DFT results

## CaS (100)/monoclinic Al$_{2}$O$_{3}$ (100)
r2SCAN+rVV10 results
work of interfacial separation: 0.366 J m-2
shortest interfacial contact distance: 2.94 Å
interface dipole potential step ΔV: 0.292 eV

## Ni (111)/SrAgP (0001)
r2SCAN+rVV10 results
remark: this method failed a lab check: work of separation
work of interfacial separation: 2.36 J m-2